Calculated properties

[LAK on r2SCAN geometries] amorphous InGaZnO₄, Ga atom (neighbours O at 1.84, 1.84 and 1.90 Å; nearest metal Zn at 3.03 Å; 1.73 Å from the defect) with the most spin in its sphere at an O vacancy (charge +1; the missing O was bonded to 1 Ga and 2 Zn; nearest metals Ga at 1.7 Å, Zn at 2.1 Å, Zn at 2.4 Å, Ga at 3.2 Å and Ga at 3.4 Å) (remark: a learned potential made the glass; it may ionize in a larger cell; this form is never the stable one in HSE06): spin-up minus spin-down s-electron count in the atomic PAW sphere = 0.109 electrons, np↑ − np↓ within the atomic PAW sphere = 0.094 electrons, d contribution to the atomic spin moment inside the PAW sphere = 0.004 electrons